compound & case & functional & remark & Bader charge of the attacked Te [e] & Bader charge of the leaving O [e] & Bader charge of the molecule's O [e] & Bader charge of the transferred H [e] \\
\hline
TeO2 (amorphous) & reaction Te-O + H2O → Te-OH + H-O of one molecule with one Te-O bond, at one 2.02 Å bond picked as typical, with the attacked Te bonded to 4 O, and the leaving O to 2 Te at an angle of 119° to the bond, with the molecule beside it, before it reacts & r²SCAN+rVV10 & a learned potential made the glass & 2.39 & -1.23 & -1.30 & 0.63 \\